* AlGa$_{3}$In$_{2}$P$_{6}$ [Cm, monoclinic], -0.8% (100) biaxial strain: PET-MAD-S 1.6 (machine-learned potential) energy relative to the unstrained cell 1.332 meV/atom, mean in-plane stress, positive in tension -1.240 GPa
* Li2AgHF2 [P-3m1], -1.5% biaxial strain in the (0001) plane: DFT (PBEsol) energy relative to the unstrained cell 2.352 meV/atom, mean in-plane stress, positive in tension -1.998 GPa
* GeSb$_{2}$SeTe$_{3}$ [Cm, monoclinic], -1% (010) biaxial strain: DFT-LDA energy relative to the unstrained cell 1.525 meV/atom, mean in-plane stress, positive in tension -0.886 GPa
* Bi2Te3, sheet, +2% biaxial strain in its plane: DFT (PBEsol) energy relative to the unstrained cell 5.036 meV/atom, mean in-plane stress, positive in tension 1.323 N/m
* Ir$_{2}$RuTiO$_{8}$ [Cmm2, orthorhombic], under uniaxial strain of +1.6% in the [010] direction: SevenNet-0 (machine-learned potential) energy relative to the unstrained cell 2.510 meV/atom, uniaxial stress, positive in tension 4.585 GPa
* wurtzite indium(III) nitride [P6$_{3}$mc, hexagonal], +0.75% (0001) biaxial strain: PET-OMAD-S (machine-learned potential) energy relative to the unstrained cell 1.269 meV/atom, mean in-plane stress, positive in tension 1.750 GPa
* cubic perovskite SrNbO3 [Pm-3m], -1.2% biaxial strain in the (001) plane: DFT (PBEsol) (remark: doubtful) energy relative to the unstrained cell 4.499 meV/atom
* ordered W$_{0.75}$Mo$_{0.25}$O$_{3}$ [P4mm, tetragonal], +1.6% (001) biaxial strain: PET-OMat-S (machine-learned potential) energy relative to the unstrained cell 10.33 meV/atom, mean in-plane stress, positive in tension 7.431 GPa
* ordered SnS$_{0.5}$Te$_{0.5}$ [Cm, monoclinic], uniaxial [100] strain of -3%, laterally clamped: PET-MAD-S 1.6 (machine-learned potential) energy relative to the unstrained cell 3.524 meV/atom, uniaxial stress, positive in tension -1.322 GPa
* ordered In$_{0.5}$Al$_{0.5}$P [P$\bar{4}$m2, tetragonal], +1% (001) biaxial strain: GFN1-xTB (tight binding) energy relative to the unstrained cell 1.204 meV/atom, mean in-plane stress, positive in tension 0.797 GPa
* ordered Ta$_{0.5}$Nb$_{0.5}$P [Pmm2, orthorhombic], -1% (001) biaxial strain: PET-OMAD-S (machine-learned potential) energy relative to the unstrained cell 3.427 meV/atom, mean in-plane stress, positive in tension -3.506 GPa
* ordered Zr$_{0.5}$Ti$_{0.5}$H [Pmmm, orthorhombic], uniaxial [010] strain of +3%, laterally clamped: SevenNet-0 (machine-learned potential) energy relative to the unstrained cell 4.869 meV/atom, uniaxial stress, positive in tension 4.251 GPa